Within the study of a defect (r2SCAN, against HSE06's band edges, with one trapped carrier's self-interaction removed), the v_Si defect in Be2GeSiN4 in I-4, No. 82 is found to have a defect's formation energy in mid-gap, under the growth that favours it of 7.23 eV.

Within the study of a defect (r2SCAN+rVV10, against HSE06's band edges), Bi on S's site in AgGaTeS in Cc is found to have a defect's formation energy in mid-gap, under the growth that favours it of 1.65 eV.

The Na_i defect in strontium gallium oxide (Sr3Ga2O6) in I4/mmm, No. 139 was studied in the study of a defect (r2SCAN, against HSE06's band edges), where its defect's formation energy in mid-gap, under the growth that favours it equals 1.03 eV and its interstitial's formation energy in mid-gap, from its element equals 0.40 eV.

Within the study of a defect (r2SCAN+rVV10, against HSE06's band edges), the Al_i defect in lead sulphide in Cmcm, No. 63 is found to have a defect's formation energy in mid-gap, under the growth that favours it of 0.35 eV and an interstitial's formation energy in mid-gap, from its element of -1.01 eV.

Interstitial O in Bi3AsTe6 in R3m was studied in the study of a defect (r2SCAN+rVV10, against HSE06's band edges), where its defect's formation energy in mid-gap, under the growth that favours it equals 0.97 eV and its interstitial's formation energy in mid-gap, from its element equals -1.18 eV.

Within the study of a defect (r2SCAN+rVV10, against HSE06's band edges), the N_i defect in Ba2SiTe4 in P21/m, No. 11 is found to have a defect's formation energy in mid-gap, under the growth that favours it of 2.73 eV and an interstitial's formation energy in mid-gap, from its element of 0.63 eV.

The H_i defect in cotunnite (lead dichloride) was studied in the study of a defect (r2SCAN+rVV10, against HSE06's band edges), where its defect's formation energy in mid-gap, under the growth that favours it equals 1.45 eV.

Within the study of a defect (r2SCAN, against HSE06's band edges), the Ge_i defect in BaSi4O9 in P321, No. 150 is found to have a defect's formation energy in mid-gap, under the growth that favours it of 4.24 eV and an interstitial's formation energy in mid-gap, from its element of 4.24 eV.

Within the study of a defect (r2SCAN+rVV10, against HSE06's band edges), the Cr_In defect in indium(III) phosphide is found to have a defect's formation energy in mid-gap, under the growth that favours it of 1.60 eV.

The Li_Hg defect in cinnabar-type mercuric selenide in P3221, No. 154 was studied in the study of a defect (r2SCAN+rVV10, against HSE06's band edges), where its defect's formation energy in mid-gap, under the growth that favours it equals 0.32 eV.

The F_N defect in molybdenum dinitride in P-6m2, No. 187 was studied in the study of a defect (r2SCAN, against HSE06's band edges), where its defect's formation energy in mid-gap, under the growth that favours it equals 3.88 eV.

Within the study of a defect (r2SCAN+rVV10, against HSE06's band edges), the Li_Ge defect in Ge4TeSe3 in Pmn21, No. 31 is found to have a defect's formation energy in mid-gap, under the growth that favours it of -0.39 eV and a defect's formation energy in mid-gap on its cheapest site, under the growth that favours it of -0.39 eV.

The Ti_Cu defect in Cu6Zn3Sn3Se4S8 in Cm, No. 8 was studied in the study of a defect (r2SCAN, against HSE06's band edges), where its defect's formation energy in mid-gap, under the growth that favours it equals 2.20 eV.

Within the study of a defect (r2SCAN+rVV10, against HSE06's band edges), the S_I defect in Cs2Sn2ICl5 in Amm2, No. 38 is found to have a defect's formation energy in mid-gap, under the growth that favours it of 0.09 eV and a defect's formation energy in mid-gap on its cheapest site, under the growth that favours it of 0.09 eV.

The Na_Ba defect in NASICON-type BaTi4(PO4)6 was studied in the study of a defect (r2SCAN, against HSE06's band edges, with one trapped carrier's self-interaction removed), where its defect's formation energy in mid-gap, under the growth that favours it equals 0.21 eV.

The S_i defect in Sn3GeO8 in Immm, No. 71 was studied in the study of a defect (r2SCAN, against HSE06's band edges, with one trapped carrier's self-interaction removed), where its defect's formation energy in mid-gap, under the growth that favours it equals 1.92 eV and its interstitial's formation energy in mid-gap, from its element equals 1.92 eV.